Calculated properties

Task: estimate the a collision-limit estimate on ωB97M(2)//PBE0-D3(BJ) with Lindemann falloff result for the gas-phase reaction Ru(MeCp)2 → Ru(cyclo[C(CH2)CHCHCHCH])(MeCp) + H (remark: not checked against measurements).
Answer: log10 of the upper limit to the rate constant in s⁻¹ at 300 °C in 100 Pa of N2 -18.4

Q: What does r2SCAN+rVV10 give for HF adsorbed on AlN(0001), with three F for every four top Al atoms (coverage 1.00 per nm², intact) (remark: not checked against measurements; partly dissociated, with a bond stretched by over 18%; the slab has an unscreened polarization field; a bond of the surface opens)?
A: The adsorption energy E_ads (negative = exothermic) is -1.70 eV.